PET-OMAD-S (machine-learned potential) predicts that a neutral vacancy on the germanium sublattice (VGe) (site 2 of 3) in monoclinic Sn4Ge3Si5 (Pm) (24-atom supercell, elemental reference states) has a formation energy of 1.69 eV.
PBEsol gives orthorhombic Pd2NiPt3Ca3Ge6 (F222) a mean interatomic distance between nickel and its 4 nearest neighbouring atoms of 2.359 angstrom.
r2SCAN predicts that orthorhombic Mo3Ti2Si3 (Ibam) has a N(E) within ~0.4 eV of E_F of 0.587 states/eV per atom.
PBEsol gives the (11-20) surface of hexagonal CaBSi (P-6m2) (8.8 Å thick) an E_vac − E_F of 3.47 eV.
r2SCAN predicts that barium replacing lanthanum (BaLa) in double perovskite ZrLa2MgO6 (1/8 substitution) has a lattice constant a of 5.701 angstrom, a b lattice parameter of 5.789 angstrom, a c-axis length of 9.894 angstrom, an average bond length at the dopant site (8 nearest neighbors) of 2.784 angstrom and a volumetric strain based on volume per atom of 0.900 %.
MS-B86bl predicts that the (11-20) surface of rhombohedral ZnAg2Sr (R3m) (9.1 Å thick) has an E_vac − E_F of 3.26 eV.
PBEsol gives monoclinic Cd3ZnMg2SeSTe4 (Cm) a formation energy from the elements of -0.62 eV atom⁻¹.
MEAM (force field) gives tetragonal PtV7 (I4/mmm) a minimum optical phonon frequency ω_min at the Γ point (imaginary modes negative) of 124.8 cm-1.
PBEsol predicts that Cu2HgGeSSe3 (Cm) has a volume of 21.9 A^3/atom.
r²SCAN+SOC predicts that the (100) surface of orthorhombic Zn3CdMgTe5 (Imm2) (8.8 Å thick) (remark: doubtful: it includes the strain energy of another functional's geometry) has a surface energy σ of 0.31 J/m^2.
HSE06 predicts that tetragonal Al4Fe3 (I4/mmm) has a N(E) within ~0.4 eV of E_F of 0.304 states/eV per atom, a DOS spin polarization near E_F of -2.79 % and a highest spin magnetic moment among all atomic sites of 2.659 Bohr magnetons.
HSE06 gives a neutral interstitial hydrogen atom (H_i) in hexagonal cadmium oxide (P63mc) (simulation box of 32 atoms) a theoretical maximum gap around the Fermi energy of 0.813 eV and a theoretical highest occupied to lowest unoccupied eigenvalue gap of 0.000 eV. In the lab, CdO (Fm-3m) shows an optical gap of 2.29 eV (polycrystal, direct, Burstein-shifted, electron concentration 0.9 to 1.6e20 cm-3, photocurrent quantum yield spectra).
r²SCAN+SOC predicts that the (100) surface of tetragonal Au3V (P4/nmm) (9.3 Å thick) (remark: doubtful: it includes the strain energy of another functional's geometry) has a surface energy σ of 1.25 J/m^2.
MS1 predicts that Ir substituting for Al in zinc-blende AlP (F-43m) (1 in 27) (remark: doubtful: it includes the strain energy of another functional's geometry) has a substitution energy E_sub of 3.35 eV.
optPBE-vdW gives orthorhombic tin monosulfide (Amm2) a N(E) within ~0.4 eV of E_F of 0.058 states/eV per atom.
PET-OMAD-S (machine-learned potential) predicts that a neutral Zn-on-Te antisite in Cu2ZnGeS2Te2 (Fmm2) (32-atom cell, from the pure elements) has a formation energy of 1.24 eV.
HSE12s predicts that the (101) surface of tetragonal yttrium tetraboride (P4/mbm) (5.2 Å thick) has an E_vac − E_F of 3.98 eV. In the lab, YB4 (phase not stated) shows a work function of 3.45 eV (1890 K, effective work function, approximate, thermionic emission).
HISS predicts that a freestanding sheet of rhombohedral Bi2BaO4 (R-3m) (1 layer thick) has an electron effective mass m* of 1.62 mₑ.
PBEsol+SOC predicts that rhombohedral RuLaCa2O6 (R-3) has a highest spin magnetic moment among all atomic sites of 1.951 Bohr magnetons and a maximum absolute local orbital moment of 0.032 Bohr magnetons.
r²SCAN+rVV10 gives a neutral vacancy on the selenium sublattice (VSe) (next to 3 Mn) in monoclinic MnCuSrSe3 (P21/m) (simulation box of 24 atoms) a N(E) within ~0.4 eV of E_F of 0.359 states/eV per atom, a DOS spin polarization near E_F of 75.91 %, a total spin magnetic moment of the cell of 18.11 Bohr magnetons and a highest spin magnetic moment among all atomic sites of 4.329 Bohr magnetons.
r2SCAN gives TiTeSe4O12 (P-1) (remark: doubtful: the cell and its end members may not have kept one structure) a TeSe2O6–TiSe2O6 mixing energy (P21/c endmembers as reference) of 1.665 meV/atom.
PBEsol gives the (11-20) surface of rhombohedral CrRbSe2 (R3m) (5.7 Å thick) a VBM depth below vacuum of 3.11 eV.
mBEEF predicts that a neutral Al vacancy in HfMn4Al (F-43m) (24-atom cell) has a N(E) within ~0.4 eV of E_F of 1.057 states/eV per atom and a DOS spin polarization near E_F of 14.05 %.
PET-OMat-S (machine-learned potential) predicts that orthorhombic ZnNi2SrF8 (Cmmm) has a volume of 13.6 A^3/atom.